Calculated properties

Crystal & System & Method & Remark & net growth per cycle (GPC) of Co at 300 °C [atoms/nm²] \\
\hline
Co thermal ALD process CoCl2/1,3-cyclohexadiene on Co(0001) & doses: 10 Pa for 2 s then 100 Pa for 10 s, with 5 s purges, chd: 1,3-cyclohexadiene & a mean-field microkinetic model on optB88-vdW//rev-vdW-DF2 (worse than guessing on published processes) & this model missed its lab check; growth may be false or begin too cold, as the functionals may put it too far downhill; saturation is unsure, as dense layers rebuild the surface; no growth of Co & 0.057 \\